[transition-state theory on r2SCAN+rVV10] amorphous SiO2 slab terminated with OH at an areal density of 4.1 nm⁻², etch step (*O)3SiF + HBr(g) → (*O)2SiBrF + *OH (HBr breaking the Si-O back bond), reacting Si: initial d(Si-F) = 1.58 Å, d(Si-O) = 1.60, 1.61, 1.63 Å, 1.63 Å bond broken, 1.45 nm² supercell (remark: this method missed its lab check on barriers; one patch of a glass that a learned potential made; one site of one small amorphous model; the reference surface relaxed to a lower form; the surface is metastable, as it has a lower form): log10(r/s⁻¹) for barrier crossing per vacant site from the gas at 1 Torr and 25 °C = -16.3, log10(r/s⁻¹) for barrier crossing per vacant site from the gas at 1 Torr and 250 °C = -8.3, log10(r/s⁻¹) for barrier crossing per vacant site from the gas at 1 Torr and 600 °C = -3.9, log10 k (k in s⁻¹, reaction from the adsorbed state, 25 °C) = -11.3, log10 k (k in s⁻¹, reaction from the adsorbed state, 250 °C) = -1.5, log10 k (k in s⁻¹, reaction from the adsorbed state, 600 °C) = 3.7